| crystal | symmetry | method | remark | energy of mixing from Pb2NiWO6 and Sr2NiWO6 in the Fm-3m structure [meV/atom] |
|---|---|---|---|---|
| SrPbNiWO₆ | F4̄3m | PET-OMat-S (machine-learned potential) | doubtful: the cell and its end members may not have kept one structure | -0.818 |